Task: estimate the LAK on r2SCAN geometries result for an O atom (bonded to 1 Ga and 2 Zn; to 1 In, 1 Ga and 2 Zn without the defect; 3.22 Å from the defect) at interstitial H (charge -1; as a hydroxyl; nearest metals Ga at 2.3 Å, Zn at 2.5 Å, Zn at 2.6 Å, In at 3.0 Å and Zn at 3.1 Å) in a-InGaZnO₄ model prepared by cooling at 3 K/ps (remark: such values missed their lab check; a learned potential made the glass; it may ionize in a larger cell; metals trap two of the electrons, and in HSE06 such forms are almost never as stable as charge +1).
Answer: C_Q(¹⁷O) 3.95 MHz